Computed values

[r²SCAN] Cu₂RhTiO₆ (Ibca, no. 73): largest atomic moment = 0.61 μB, magnetisation = 0.00 T, lead of parallel spins over the best other order = -7 meV per magnetic atom
[r2SCAN+rVV10] NdTiTe3 (Cmcm) (remark: 4f moments left out): largest atomic moment = 1.28 μB, magnetisation = 0.02 T, size of the spin polarisation at Fermi level = 59 %, lead of parallel spins over the best other order = -9 meV per magnetic atom